Relaxed structures from a DFT study of these cases:
- a 2-atom Sn cluster on α-cristobalite SiO2(101) with 2.4 OSiMe3 and 2.4 OH per nm²
- a single Sn adatom on α-cristobalite SiO2(101) with 2.4 OSiMe3 and 2.4 OH per nm²
- a 3-atom Sn cluster on α-cristobalite SiO2(101) with 2.4 OSiMe3 and 2.4 OH per nm²
- a 4-atom Sn cluster on α-cristobalite SiO2(101) with 2.4 OSiMe3 and 2.4 OH per nm²
- a 5-atom Sn cluster on α-cristobalite SiO2(101) with 2.4 OSiMe3 and 2.4 OH per nm²
- a 6-atom Sn cluster on α-cristobalite SiO2(101) with 2.4 OSiMe3 and 2.4 OH per nm²

They can include metastable forms and reference structures, such as a clean host or a free molecule. Learned potentials proposed many of the starting structures, and made any amorphous part.

A slab (C12H48O64Si36Sn6), relaxed in r2SCAN+rVV10 with the first 40 atoms held:
166
Lattice="12.8567 0 0 -2.0524 12.6918 0 0 0 30.6" pbc="T T F"
H 7.08 2.814 2
H 3.353 5.987 2
H -0.375 9.16 2
H 8.755 12.333 2
H 1.73 0.184 2.474
H 10.859 3.357 2.474
H 7.132 6.53 2.474
H 3.405 9.703 2.474
O 5.86 1.102 3.332
O 2.133 4.275 3.332
O 11.262 7.448 3.332
O 7.535 10.621 3.332
Si 6.589 2.542 3.355
Si 2.862 5.715 3.355
Si -0.866 8.888 3.355
Si 8.264 12.061 3.355
Si 2.254 0.294 3.843
O 9.266 0.518 3.774
Si 11.383 3.467 3.843
O 5.539 3.691 3.774
Si 7.656 6.64 3.843
O 1.812 6.864 3.774
Si 3.929 9.813 3.843
O 10.942 10.037 3.774
O 0 2.816 3.898
O 9.129 5.989 3.898
O 5.402 9.162 3.898
O 1.675 12.335 3.898
Si 5.232 0.017 4.345
O 2.383 1.84 4.29
Si 1.505 3.19 4.345
O 11.512 5.013 4.29
Si 10.634 6.363 4.345
O 7.785 8.186 4.29
Si 6.907 9.536 4.345
O 4.058 11.358 4.29
O 7.806 2.577 4.414
O 4.078 5.75 4.414
O 0.351 8.923 4.414
O 9.48 12.096 4.414
Si 9.103 1.722 4.836
Si 5.376 4.891 4.848
Si 1.648 8.069 4.84
O 10.41 2.672 4.867
O 6.681 5.845 4.867
O 2.957 9.016 4.867
Si 10.778 11.235 4.855
O -0.774 12.19 4.866
O 5.279 0.634 5.838
O 1.526 3.802 5.85
O 10.671 7.006 5.826
O 6.935 10.153 5.846
O 8.885 1.12 6.311
O 5.18 4.294 6.335
O 1.432 7.484 6.325
O 10.591 10.64 6.346
O 9.614 5.073 7.22
Si 4.851 0.193 7.329
O 0.506 1.885 7.306
Si 10.252 6.557 7.317
O 5.882 8.233 7.271
Si 6.515 9.718 7.344
O 2.136 11.411 7.257
Si 1.133 3.373 7.359
O 11.108 0.579 7.647
Si 9.611 1.163 7.748
O 7.38 3.764 7.722
O 3.639 6.932 7.669
Si 5.87 4.326 7.796
Si 2.142 7.522 7.772
O -0.1 10.099 7.782
Si -1.61 10.67 7.827
O 3.744 1.222 7.895
O 9.142 7.569 7.907
O 5.407 10.73 7.948
O 0.025 4.375 7.983
O 6.129 0.247 8.313
Si 12.561 0.882 8.295
O 9.7 2.675 8.321
O 2.427 3.439 8.324
Si 8.879 4.064 8.253
O 11.545 6.606 8.277
Si 5.108 7.226 8.275
O 7.785 9.769 8.336
Si 1.398 10.419 8.309
O 5.926 5.837 8.382
O 2.216 9.024 8.376
O -1.541 12.181 8.407
O 8.743 0.246 8.742
O 5.011 3.391 8.788
O 1.287 6.587 8.76
O 10.361 9.746 8.81
Si 3.649 2.52 8.855
Si -0.083 5.734 8.859
Si 9.009 8.862 8.877
Si 5.33 12.073 8.853
O 12.456 1.484 9.798
O 8.912 4.663 9.759
O 5.045 7.819 9.784
O 1.425 11.041 9.808
H 12.081 2.363 9.914
H 8.426 5.472 9.942
H 4.649 8.685 9.921
H 1.067 11.924 9.945
O 3.403 2.015 10.36
O -0.321 5.403 10.414
O 8.735 8.359 10.371
O 5.154 11.705 10.408
H 0.011 8.523 10.459
H 7.728 2.166 10.686
H 11.176 8.205 10.851
H 6.034 1.755 10.96
H 3.953 4.961 11.217
C -0.662 8.141 11.232
H 9.936 0.305 11.273
H 6.378 9.854 11.339
C 7.035 1.7 11.391
H 0.964 3.653 11.43
H 6.905 6.026 11.412
H 2.274 6.763 11.4
Si -0.153 6.423 11.73
H 5.296 3.963 11.776
Si 5.487 12.635 11.757
Si 3.206 2.672 11.88
Si 8.099 8.137 11.883
C 4.249 4.216 11.96
H 8.53 5.655 12.039
H 0.858 2.011 12.067
C 7.684 6.338 12.116
H -0.582 8.823 12.084
C 6.54 9.121 12.129
C 7.314 12.621 12.127
C 1.394 2.96 12.154
C 1.629 6.523 12.249
H 5.669 8.463 12.159
H 7.049 2.307 12.301
H 7.695 11.63 12.376
H 1.996 5.605 12.707
H 10.607 5.622 12.775
H 3.446 11.773 12.836
H 3.341 0.446 12.94
H 4.188 4.692 12.943
H 9.574 0.588 12.975
H 1.741 7.328 12.982
H 9.663 9.731 12.956
H 4.866 1.312 13.138
C 3.784 1.427 13.131
C 11.654 5.686 13.076
H 7.259 6.215 13.117
C 9.352 8.699 13.144
H 6.591 9.653 13.08
C 4.491 11.878 13.133
H 1.217 3.357 13.157
H 10.244 8.075 13.167
H 11.995 4.673 13.303
H 4.866 10.881 13.369
H 11.709 6.275 13.995
H 4.526 12.475 14.047
H 3.473 1.736 14.133
H 8.888 8.662 14.135
Sn 0.911 10.135 14.766
Sn 3.392 8.961 15.639
Sn 5.581 7.337 15.771
Sn 3.077 5.98 15.924
Sn -1.369 9.262 16.257
Sn 0.866 7.717 16.563

A slab (C12H48O64Si36Sn6), relaxed in r2SCAN+rVV10 with the first 40 atoms held:
166
Lattice="12.8567 0 0 -2.0524 12.6918 0 0 0 30.6" pbc="T T F"
H 7.08 2.814 2
H 3.353 5.987 2
H -0.375 9.16 2
H 8.755 12.333 2
H 1.73 0.184 2.474
H 10.859 3.357 2.474
H 7.132 6.53 2.474
H 3.405 9.703 2.474
O 5.86 1.102 3.332
O 2.133 4.275 3.332
O 11.262 7.448 3.332
O 7.535 10.621 3.332
Si 6.589 2.542 3.355
Si 2.862 5.715 3.355
Si -0.866 8.888 3.355
Si 8.264 12.061 3.355
Si 2.254 0.294 3.843
O 9.266 0.518 3.774
Si 11.383 3.467 3.843
O 5.539 3.691 3.774
Si 7.656 6.64 3.843
O 1.812 6.864 3.774
Si 3.929 9.813 3.843
O 10.942 10.037 3.774
O 0 2.816 3.898
O 9.129 5.989 3.898
O 5.402 9.162 3.898
O 1.675 12.335 3.898
Si 5.232 0.017 4.345
O 2.383 1.84 4.29
Si 1.505 3.19 4.345
O 11.512 5.013 4.29
Si 10.634 6.363 4.345
O 7.785 8.186 4.29
Si 6.907 9.536 4.345
O 4.058 11.358 4.29
O 7.806 2.577 4.414
O 4.078 5.75 4.414
O 0.351 8.923 4.414
O 9.48 12.096 4.414
Si 9.104 1.723 4.834
Si 5.377 4.893 4.844
Si 1.648 8.067 4.842
O 10.411 2.672 4.866
O 6.682 5.847 4.866
O 2.956 9.015 4.867
Si 10.778 11.234 4.857
O -0.774 12.191 4.867
O 5.265 0.634 5.838
O 1.531 3.799 5.849
O 10.685 7.004 5.829
O 6.92 10.163 5.841
O 8.89 1.122 6.31
O 5.191 4.293 6.33
O 1.429 7.479 6.327
O 10.592 10.636 6.348
O 9.684 5.04 7.209
O 5.907 8.211 7.248
Si 4.871 0.175 7.334
O 0.566 1.862 7.325
Si 10.294 6.534 7.323
Si 6.527 9.701 7.339
O 2.166 11.388 7.268
Si 1.173 3.358 7.364
O 11.143 0.591 7.607
O 3.653 6.925 7.634
Si 9.637 1.149 7.736
O 7.421 3.789 7.693
Si 5.902 4.32 7.78
Si 2.155 7.507 7.768
O -0.087 10.091 7.769
Si -1.603 10.648 7.828
O 3.765 1.181 7.941
O 9.171 7.519 7.936
O 0.066 4.349 8.003
O 5.423 10.687 7.995
Si 8.917 4.057 8.244
O 6.179 0.24 8.273
Si 12.584 0.868 8.292
O 9.707 2.651 8.337
O 2.487 3.437 8.3
O 11.59 6.585 8.281
Si 5.117 7.215 8.252
O 7.822 9.748 8.293
Si 1.408 10.4 8.309
O 5.929 5.825 8.385
O 2.228 9.007 8.375
O -1.544 12.154 8.423
O 8.798 0.196 8.719
O 5.073 3.349 8.759
O 1.325 6.567 8.773
O 10.38 9.707 8.809
Si 3.693 2.512 8.856
Si -0.042 5.711 8.875
Si 9.019 8.834 8.875
Si 5.361 12.064 8.851
O 8.952 4.677 9.742
O 12.45 1.465 9.795
O 5.043 7.831 9.752
O 1.425 11.01 9.813
H 12.07 2.342 9.904
H 8.442 5.474 9.915
H 4.629 8.693 9.866
H 1.007 11.863 9.97
O 3.446 2.074 10.383
O -0.276 5.356 10.423
O 8.688 8.365 10.369
O 5.162 11.767 10.417
H 7.872 2.16 10.493
H -0.079 8.434 10.642
H 3.405 5.196 10.738
H 11.053 8.105 10.846
H 6.159 1.935 10.853
H 6.693 6.077 11.069
H 4.976 4.527 11.195
H 9.974 0.261 11.306
C 7.167 1.817 11.253
C -0.83 8.02 11.323
H 6.317 9.91 11.251
H 0.837 3.52 11.468
C 3.936 4.635 11.512
Si 7.548 0.055 11.732
Si 3.223 2.938 11.795
Si -0.362 6.287 11.808
Si 7.927 8.088 11.816
C 7.357 6.319 11.903
H 8.16 5.583 11.957
H 2.04 6.853 11.996
H 1.03 1.877 12.068
H 7.277 2.491 12.108
H 5.538 8.604 12.138
C 6.451 9.196 12.063
C 1.402 2.9 12.165
H -0.837 8.659 12.212
C 7.309 12.666 12.165
H 3.928 5.236 12.422
H 10.3 5.32 12.406
H 7.636 11.682 12.499
C 1.284 6.43 12.661
H 6.759 6.205 12.812
H 3.371 12.063 12.755
C 11.274 5.401 12.893
H 9.576 0.686 12.969
H 6.561 9.762 12.989
H 5.226 2.173 13.051
H 11.633 4.385 13.078
H 1.659 5.487 13.054
H 9.535 9.466 13.067
C 4.407 12.107 13.097
C 4.146 2.109 13.175
H 1.19 3.241 13.182
H 9.996 7.767 13.174
C 9.148 8.449 13.169
Sn -0.725 11.622 13.214
H 3.879 1.055 13.266
H 4.702 11.096 13.383
H 1.165 7.119 13.503
H 11.143 5.889 13.862
H 6.496 0.047 13.987
H 3.887 2.59 14.123
H 8.654 8.382 14.142
Sn 0.993 11.379 15.496
Sn -0.817 9.123 15.566
Sn 10.494 11.571 15.564
Sn 1.504 1.083 15.951
Sn -0.649 11.247 17.913

A slab (C12H48O64Si36Sn6), relaxed in r2SCAN+rVV10 with the first 40 atoms held:
166
Lattice="12.8567 0 0 -2.0524 12.6918 0 0 0 30.6" pbc="T T F"
H 7.08 2.814 2
H 3.353 5.987 2
H -0.375 9.16 2
H 8.755 12.333 2
H 1.73 0.184 2.474
H 10.859 3.357 2.474
H 7.132 6.53 2.474
H 3.405 9.703 2.474
O 5.86 1.102 3.332
O 2.133 4.275 3.332
O 11.262 7.448 3.332
O 7.535 10.621 3.332
Si 6.589 2.542 3.355
Si 2.862 5.715 3.355
Si -0.866 8.888 3.355
Si 8.264 12.061 3.355
Si 2.254 0.294 3.843
O 9.266 0.518 3.774
Si 11.383 3.467 3.843
O 5.539 3.691 3.774
Si 7.656 6.64 3.843
O 1.812 6.864 3.774
Si 3.929 9.813 3.843
O 10.942 10.037 3.774
O 0 2.816 3.898
O 9.129 5.989 3.898
O 5.402 9.162 3.898
O 1.675 12.335 3.898
Si 5.232 0.017 4.345
O 2.383 1.84 4.29
Si 1.505 3.19 4.345
O 11.512 5.013 4.29
Si 10.634 6.363 4.345
O 7.785 8.186 4.29
Si 6.907 9.536 4.345
O 4.058 11.358 4.29
O 7.806 2.577 4.414
O 4.078 5.75 4.414
O 0.351 8.923 4.414
O 9.48 12.096 4.414
Si 9.103 1.722 4.836
Si 5.377 4.891 4.848
Si 1.649 8.069 4.84
O 10.41 2.671 4.867
O 6.681 5.845 4.867
O 2.957 9.016 4.866
Si 10.778 11.235 4.854
O -0.774 12.191 4.866
O 5.28 0.638 5.835
O 1.519 3.805 5.849
O 10.671 6.998 5.83
O 6.942 10.155 5.843
O 8.881 1.119 6.31
O 5.183 4.295 6.337
O 1.433 7.486 6.325
O 10.588 10.64 6.345
O 9.615 5.074 7.241
O 2.122 11.417 7.242
Si 4.843 0.196 7.323
O 0.489 1.897 7.309
Si 10.252 6.559 7.325
O 5.891 8.228 7.261
Si 6.516 9.716 7.338
Si 1.124 3.381 7.36
O 11.1 0.571 7.647
Si 9.603 1.156 7.749
O 7.379 3.766 7.735
O 3.643 6.942 7.666
Si 5.868 4.327 7.801
Si 2.146 7.532 7.77
O -0.104 10.099 7.783
Si -1.613 10.673 7.826
O 3.74 1.229 7.888
O 9.143 7.575 7.908
O 5.4 10.725 7.929
O 0.026 4.39 7.99
O 6.119 0.24 8.309
Si 12.552 0.884 8.293
O 9.695 2.667 8.325
O 2.421 3.445 8.32
Si 8.879 4.06 8.267
O 11.544 6.615 8.286
Si 5.113 7.231 8.272
O 7.78 9.772 8.337
Si 1.394 10.427 8.301
O 5.923 5.838 8.387
O 2.219 9.037 8.367
O -1.542 12.187 8.4
O 8.732 0.239 8.739
O 5.004 3.395 8.792
O 1.292 6.602 8.763
O 10.354 9.756 8.812
Si 5.32 12.061 8.842
Si 3.641 2.525 8.852
Si -0.077 5.749 8.866
Si 9.005 8.867 8.879
O 12.441 1.479 9.798
O 8.914 4.644 9.78
O 5.054 7.835 9.777
O 1.428 11.058 9.796
H 12.064 2.356 9.914
H 4.67 8.707 9.907
H 1.06 11.938 9.929
H 8.428 5.452 9.97
O 3.384 2.012 10.352
O -0.299 5.426 10.425
O 8.73 8.367 10.373
O 5.138 11.672 10.391
H 0.052 8.536 10.473
H 7.657 2.144 10.683
H 11.211 8.23 10.842
H 5.965 1.684 10.9
C -0.634 8.164 11.239
H 9.878 0.313 11.27
H 3.931 4.935 11.279
H 6.874 6.058 11.331
H 6.375 9.874 11.348
C 6.953 1.655 11.363
H 0.939 3.643 11.428
H 2.289 6.798 11.519
Si -0.147 6.443 11.745
Si 5.436 12.603 11.748
H 5.267 3.924 11.829
Si 3.171 2.638 11.882
Si 8.084 8.141 11.88
H 0.815 1.992 12.037
C 4.219 4.174 12.009
H 8.454 5.646 12.047
C 1.357 2.934 12.144
C 7.62 6.348 12.079
H -0.561 8.849 12.087
C 6.535 9.138 12.135
C 7.262 12.62 12.124
H 5.66 8.489 12.166
H 6.915 2.259 12.275
C 1.616 6.517 12.332
H 7.661 11.638 12.378
H 10.577 5.651 12.719
H 1.964 5.577 12.756
H 3.395 11.707 12.792
H 3.278 0.382 12.885
H 9.511 0.593 12.971
H 4.148 4.627 13.002
H 9.654 9.707 12.964
H 4.804 1.239 13.127
C 3.722 1.356 13.107
C 11.616 5.695 13.051
H 7.135 6.224 13.053
H 1.701 7.285 13.107
H 10.239 8.052 13.14
C 9.345 8.673 13.141
H 6.597 9.671 13.086
C 4.43 11.841 13.113
H 1.175 3.316 13.152
H 11.937 4.67 13.257
H 4.82 10.862 13.391
H 11.648 6.25 13.992
H 4.425 12.467 14.009
H 3.4 1.642 14.112
H 8.902 8.624 14.14
Sn 8.785 3.334 14.626
Sn 6.173 3.353 15.852
Sn 8.412 5.722 16.214
Sn 8.525 1.043 16.364
Sn 10.778 3.499 16.7
Sn 8.169 3.418 17.947

A slab (C12H48O64Si36Sn6), relaxed in PBEsol with the first 40 atoms held:
166
Lattice="12.8567 0 0 -2.0524 12.6918 0 0 0 30.6" pbc="T T F"
H 7.08 2.814 2
H 3.353 5.987 2
H -0.375 9.16 2
H 8.755 12.333 2
H 1.73 0.184 2.474
H 10.859 3.357 2.474
H 7.132 6.53 2.474
H 3.405 9.703 2.474
O 5.86 1.102 3.332
O 2.133 4.275 3.332
O 11.262 7.448 3.332
O 7.535 10.621 3.332
Si 6.589 2.542 3.355
Si 2.862 5.715 3.355
Si -0.866 8.888 3.355
Si 8.264 12.061 3.355
Si 2.254 0.294 3.843
O 9.266 0.518 3.774
Si 11.383 3.467 3.843
O 5.539 3.691 3.774
Si 7.656 6.64 3.843
O 1.812 6.864 3.774
Si 3.929 9.813 3.843
O 10.942 10.037 3.774
O 0 2.816 3.898
O 9.129 5.989 3.898
O 5.402 9.162 3.898
O 1.675 12.335 3.898
Si 5.232 0.017 4.345
O 2.383 1.84 4.29
Si 1.505 3.19 4.345
O 11.512 5.013 4.29
Si 10.634 6.363 4.345
O 7.785 8.186 4.29
Si 6.907 9.536 4.345
O 4.058 11.358 4.29
O 7.806 2.577 4.414
O 4.078 5.75 4.414
O 0.351 8.923 4.414
O 9.48 12.096 4.414
Si 9.105 1.72 4.847
O 10.416 2.672 4.884
Si 5.379 4.89 4.861
O 6.687 5.846 4.882
Si 1.65 8.068 4.85
O 2.964 9.016 4.882
Si 10.781 11.234 4.865
O -0.768 12.193 4.881
O 5.296 0.632 5.848
O 10.677 6.989 5.845
O 1.519 3.797 5.863
O 6.939 10.149 5.857
O 8.868 1.117 6.328
O 1.412 7.493 6.343
O 5.182 4.299 6.359
O 10.588 10.644 6.365
Si 4.874 0.18 7.346
O 0.501 1.878 7.333
O 9.636 5.055 7.271
O 5.919 8.208 7.293
O 2.161 11.393 7.258
Si 1.138 3.367 7.384
Si 10.274 6.545 7.351
Si 6.539 9.704 7.366
O 11.106 0.557 7.637
O 3.647 6.938 7.633
Si 9.607 1.15 7.768
O 7.385 3.773 7.759
Si 5.867 4.327 7.833
Si 2.148 7.528 7.786
O -0.085 10.104 7.787
Si -1.6 10.674 7.848
O 3.755 1.201 7.921
O 0.038 4.371 8.037
O 9.156 7.554 7.95
O 5.418 10.704 7.989
O 6.146 0.232 8.348
Si 12.545 0.877 8.322
O 2.442 3.431 8.345
Si 8.886 4.055 8.31
O 11.569 6.611 8.319
Si 5.098 7.23 8.297
Si 1.41 10.426 8.332
O 9.707 2.657 8.363
O 2.23 9.026 8.417
O 7.816 9.773 8.357
O 5.904 5.832 8.45
O -1.54 12.181 8.453
O 8.761 0.229 8.786
O 5.023 3.375 8.834
O 1.321 6.588 8.802
O 10.394 9.737 8.848
Si 3.656 2.501 8.89
Si -0.056 5.739 8.915
Si 9.033 8.857 8.918
Si 5.345 12.049 8.903
O 12.398 1.476 9.83
O 8.926 4.612 9.836
O 4.973 7.848 9.799
O 1.435 11.062 9.832
H 11.996 2.358 9.912
H 4.589 8.738 9.874
H 1.116 11.975 9.937
H 8.455 5.435 10.049
O 3.394 1.975 10.393
O 8.766 8.378 10.426
O -0.28 5.418 10.484
O 5.164 11.668 10.462
H 0.169 8.559 10.645
H 7.712 2.14 10.896
H 11.296 8.252 10.94
H 6.002 1.697 11.13
H 9.94 0.228 11.421
C -0.555 8.157 11.373
H 0.943 3.632 11.511
H 3.997 4.827 11.51
H 7.06 5.962 11.513
H 6.401 9.877 11.548
C 7.008 1.626 11.571
H 2.364 6.702 11.588
Si -0.097 6.413 11.832
Si 5.471 12.551 11.862
H 0.748 1.93 11.99
Si 3.136 2.517 11.957
Si 8.16 8.142 11.96
H 5.701 8.312 12.019
H 5.275 3.751 12.13
H 8.734 5.673 12.109
C 1.323 2.85 12.186
C 4.211 4.02 12.227
C 7.847 6.318 12.203
C 6.533 9.007 12.209
H -0.504 8.809 12.261
C 7.293 12.533 12.264
C 1.677 6.434 12.406
H 7.009 2.182 12.526
H 7.669 11.532 12.524
H 1.997 5.471 12.827
H 3.132 0.2 12.862
H 10.615 5.698 12.906
H 3.426 11.599 12.907
H 9.661 9.836 12.991
H 9.528 0.502 13.131
H 4.716 0.979 13.12
C 3.63 1.149 13.119
H 1.127 3.163 13.225
H 4.058 4.433 13.242
C 11.684 5.668 13.161
H 7.448 6.168 13.222
H 1.787 7.198 13.196
H 10.321 8.198 13.228
C 9.394 8.787 13.202
C 4.474 11.734 13.21
H 11.963 4.613 13.315
H 6.469 9.35 13.256
H 4.886 10.742 13.45
H 3.33 1.414 14.147
H 11.823 6.196 14.12
H 4.491 12.341 14.131
H 8.939 8.752 14.207
Sn 8.873 2.737 15.711
Sn 6.457 3.986 15.729
Sn 4.124 8.175 16.02
Sn 3.926 5.324 16.193
Sn 6.499 6.869 16.259
Sn 8.885 5.346 16.88

A slab (C12H48O64Si36Sn6), relaxed in rev-vdW-DF2 with the first 40 atoms held:
166
Lattice="12.8567 0 0 -2.0524 12.6918 0 0 0 30.6" pbc="T T F"
H 7.08 2.814 2
H 3.353 5.987 2
H -0.375 9.16 2
H 8.755 12.333 2
H 1.73 0.184 2.474
H 10.859 3.357 2.474
H 7.132 6.53 2.474
H 3.405 9.703 2.474
O 5.86 1.102 3.332
O 2.133 4.275 3.332
O 11.262 7.448 3.332
O 7.535 10.621 3.332
Si 6.589 2.542 3.355
Si 2.862 5.715 3.355
Si -0.866 8.888 3.355
Si 8.264 12.061 3.355
Si 2.254 0.294 3.843
O 9.266 0.518 3.774
Si 11.383 3.467 3.843
O 5.539 3.691 3.774
Si 7.656 6.64 3.843
O 1.812 6.864 3.774
Si 3.929 9.813 3.843
O 10.942 10.037 3.774
O 0 2.816 3.898
O 9.129 5.989 3.898
O 5.402 9.162 3.898
O 1.675 12.335 3.898
Si 5.232 0.017 4.345
O 2.383 1.84 4.29
Si 1.505 3.19 4.345
O 11.512 5.013 4.29
Si 10.634 6.363 4.345
O 7.785 8.186 4.29
Si 6.907 9.536 4.345
O 4.058 11.358 4.29
O 7.806 2.577 4.414
O 4.078 5.75 4.414
O 0.351 8.923 4.414
O 9.48 12.096 4.414
Si 9.104 1.718 4.851
O 10.418 2.672 4.893
Si 5.378 4.887 4.867
O 6.689 5.847 4.892
Si 1.649 8.065 4.858
O 2.965 9.016 4.893
Si 10.78 11.231 4.874
O -0.766 12.192 4.892
O 5.286 0.64 5.847
O 10.675 7.009 5.839
O 1.524 3.809 5.862
O 6.927 10.159 5.859
O 8.863 1.1 6.327
O 1.408 7.474 6.348
O 5.182 4.277 6.361
O 10.585 10.625 6.371
O 9.589 5.079 7.241
Si 4.826 0.205 7.341
O 0.468 1.893 7.32
Si 10.229 6.573 7.339
O 5.855 8.235 7.294
O 2.112 11.412 7.269
Si 1.103 3.388 7.378
Si 6.485 9.733 7.366
O 11.097 0.516 7.656
O 3.626 6.883 7.675
Si 9.607 1.143 7.766
O 7.38 3.724 7.79
Si 5.868 4.311 7.837
Si 2.135 7.511 7.799
O -0.102 10.055 7.831
O 3.697 1.242 7.879
O 9.103 7.597 7.908
Si -1.611 10.659 7.864
O -0.015 4.405 7.987
O 5.362 10.751 7.965
Si 12.544 0.87 8.321
O 9.746 2.667 8.327
Si 8.894 4.051 8.297
O 11.509 6.64 8.335
Si 5.09 7.214 8.305
Si 1.402 10.413 8.348
O 6.089 0.279 8.359
O 2.386 3.462 8.376
O 5.942 5.833 8.424
O 2.254 9.024 8.4
O 7.747 9.803 8.385
O -1.513 12.184 8.437
O 8.722 0.261 8.79
O 4.986 3.391 8.839
O 1.269 6.608 8.822
Si 3.612 2.518 8.885
Si -0.111 5.75 8.904
Si 8.974 8.875 8.916
O 10.338 9.762 8.867
Si 5.295 12.089 8.898
O 12.407 1.469 9.834
O 8.969 4.622 9.823
O 4.985 7.807 9.824
H 11.972 2.332 9.936
H 4.534 8.661 9.94
O 1.444 11.033 9.859
H 8.449 5.412 10.046
H 1.095 11.931 9.998
O 3.367 1.966 10.387
O 8.702 8.35 10.414
O -0.338 5.387 10.465
O 5.119 11.726 10.465
H 0.008 8.521 10.647
H 7.777 2.219 10.764
H 11.135 8.2 10.911
H 6.059 1.811 10.989
H 3.801 4.958 11.168
H 6.813 6.021 11.228
H 9.954 0.299 11.285
H 6.303 9.864 11.343
C -0.726 8.117 11.362
C 7.056 1.747 11.45
H 0.858 3.567 11.471
H 2.208 6.738 11.711
H 5.197 4.027 11.759
Si -0.256 6.372 11.833
Si 5.492 12.668 11.818
Si 3.145 2.651 11.91
C 4.133 4.244 11.939
Si 7.996 8.101 11.908
H 0.808 1.902 12.092
H 8.325 5.586 12.109
C 7.493 6.302 12.052
C 6.46 9.136 12.149
C 1.315 2.874 12.19
H 5.569 8.493 12.202
H -0.699 8.769 12.249
C 7.336 12.627 12.156
H 7.048 2.349 12.375
H 7.709 11.626 12.412
C 1.49 6.466 12.5
H 10.433 5.497 12.709
H 4.053 4.754 12.913
H 3.457 11.795 12.942
H 3.375 0.439 13.023
H 9.618 0.604 13.003
H 1.827 5.534 12.968
H 6.907 6.186 12.98
C 11.467 5.555 13.079
H 9.582 9.619 13.077
H 6.539 9.687 13.098
H 4.869 1.39 13.216
C 3.775 1.451 13.194
H 1.13 3.255 13.208
C 9.227 8.587 13.235
C 4.508 11.935 13.231
H 11.809 4.526 13.268
H 1.528 7.258 13.267
H 10.102 7.928 13.278
H 4.906 10.955 13.526
H 11.459 6.09 14.042
H 4.535 12.591 14.116
H 3.436 1.774 14.192
H 8.726 8.552 14.216
Sn 8.803 2.827 15.511
Sn 6.33 4.034 15.577
Sn 3.898 8.238 15.852
Sn 3.741 5.348 16.075
Sn 6.32 6.958 16.11
Sn 8.781 5.464 16.705
